At the HSE06 level, an O atom (bonded to 1 Zn at 1.95 Å, 1 Ga at 1.97 Å and 1 In at 2.21 Å; 2.9 Å from the defect's centre; 5.4 Å into the amorphous InGaZnO4 from the interface) at interstitial O (charge -2; 6.4 Å into the amorphous InGaZnO4 from the interface) in a stack of amorphous Al2O3 film on amorphous InGaZnO4 (remark: one small model of the interface; includes a wider rearrangement of the stack) shows an intrinsic-atomic-orbital (IAO) charge of O (ground state) of -1.04 e.